DFT results

1. corundum (Al$_2$O$_3$), substitutional C impurity at the O site next to a substitutional C impurity at the O site, charge 0, spin 1, about C1 symmetry, nucleus: Al with 3 O at 1.77 to 1.83 Å and 2 C at 1.94 to 1.98 Å, 1.94 Å from the atom with the most spin: hybrid DFT (HSE06) (remark: the isotropic part lacks core polarization) isotropic ²⁷Al hyperfine coupling a -0.28 MHz, axial ²⁷Al hyperfine coupling b (A∥ = a + 2b) 6.97 MHz
2. wurtzite AlN [P6$_3$mc, hexagonal], substitutional Si impurity at the Al site next to a substitutional Ge impurity at the Al site, charge +1, spin 1/2, about Cs symmetry, nucleus: Al with 4 N at 1.88 to 1.90 Å, 6.21 Å from the atom with the most spin, mean of 2 alike: PBEsol on HSE06 geometries (remark: this charge is never the stable one; rough, as it's sensitive to the k-mesh; the isotropic part lacks core polarization) isotropic ²⁷Al hyperfine coupling a 13.4 MHz, axial ²⁷Al hyperfine coupling b (A∥ = a + 2b) 0.17 MHz